Computed values

- H interstitial in 4:2:3 (In:Ga:Zn) amorphous In-Ga-Zn oxide, S1 (168-atom structural model): HISS (remark: a learned potential made the glass; not checked against measurements) Ec − E(+1/-1) between the ground-state sites of the two charge states (q = -1: hydride only) -0.79 eV, EC − ε(+1/-1) with each charge state at its lowest-energy site -0.78 eV
- adsorbed SiI on the Ni-terminated (100) surface of δ-Ni2Si (axis convention b < a < c): rev-vdW-DF2 (remark: a bond is so stretched that an adsorbate may be little more than its pieces) shortest adsorbate-to-substrate Si–Ni bond distance 2.17 Å, shortest silicon-silicon bond from adsorbate to surface 2.70 Å, shortest adsorbate-to-substrate I–Ni bond distance 2.57 Å
- gas-phase reaction HfBr4 + HF → HfFBr3 + HBr: transition-state theory on r2SCAN-D4//PBE0-D3(BJ) (remark: not checked against measurements; the barrier from the reactants' complex may be much higher) decadic logarithm of the rate per molecule (s⁻¹) at T = 200 °C with 100 Pa of the co-reactant 4.2, decadic logarithm of the rate per molecule (s⁻¹) at T = 300 °C with 100 Pa of the co-reactant 4.1, decadic logarithm of the rate per molecule (s⁻¹) at T = 400 °C with 100 Pa of the co-reactant 4.1
- reaction SiBr* → Br* + Si* on Si-terminated hexagonal MoSi2(10-11): optB88-vdW//rev-vdW-DF2 (remark: not checked against measurements; the surface itself rearranges) reaction energy for separately adsorbed reactants and products -0.27 eV